Computed values

According to DFT-r2SCAN, a Σ5(310) grain boundary in Mo with C in hole 1, in a 2-fold cell has a per-defect segregation energy of -2.54 eV, a GB energy of 0.54 J m-2, an excess volume of 0.351 Å and a specific resistance AR of 1.007 fΩ m².
According to r2SCAN (on a learned potential's structure, grain ang: 14, mesh ang: 32, relaxed ang: 10), a Σ13(320) grain boundary in Mo with vacancies at both the loose site and the tight site has a per-defect segregation energy of -1.84 eV and a GB energy of 3.045 J m-2.
According to PET-MAD (a learned potential, grain ang: 20, relaxed ang: 14), a Σ5 (310) CSL boundary in Mo with S-for-Mo substitution at the large-volume site has a per-defect segregation energy of -2.16 eV and an excess volume of 0.984 Å.
According to DFT-r2SCAN, the Cu Σ5(310) grain boundary with C at interstitial site 1 has a per-defect segregation energy of -0.61 eV, a GB energy of 0.49 J m-2, an excess volume of 0.407 Å and a specific resistance AR of 0.616 fΩ m².